Calculated properties

Formula, Space group, Case, Functional, Remark, Highest Γ-point phonon frequency [cm⁻¹]
LaGeN₂F, "Cmcm, orthorhombic", [100] axis strained uniaxially by -1.6%, HSE, without LO-TO splitting, 995
Be₂Mg₂Se₃Te, "R3m, rhombohedral", [11̄00] axis strained uniaxially by +2%, GGA-PBEsol, without LO-TO splitting, 543
MgCdSSe, Pmm2, at 1 GPa, r²SCAN, without LO-TO splitting, 346
ZnSc2In, Cmcm, -, PET-OMAD-S (machine-learned potential), without LO-TO splitting, 264
In₃Ga₂P₃As₂, "Imm2, orthorhombic", "biaxial ε∥ = +1%, (001) plane", MACE-MPA-0+D3(BJ) (machine-learned potential), without LO-TO splitting, 335
HfPd2Ag, P4/mmm, -, PET-OMat-S (machine-learned potential), without LO-TO splitting, 179
KSeO₂Br, "P2₁/m, monoclinic", -, r²SCAN, without LO-TO splitting, 902
SnPo, "F4̄3m, cubic", -, r²SCAN, without LO-TO splitting, 98
Rb2LiIrBr6, P-3m1, "+2.4% biaxial strain in the (11-20) plane, other dimensions held", GGA-PBEsol, without LO-TO splitting, 257
ZrTiZn, "I4mm, tetragonal", -, GGA-PBEsol, without LO-TO splitting, 246
MnSn, "P2₁3, cubic", -, PET-OMat-S (machine-learned potential), without LO-TO splitting, 214
stannite Cu₂ZnSiTe₄, -, -, r²SCAN, without LO-TO splitting, 347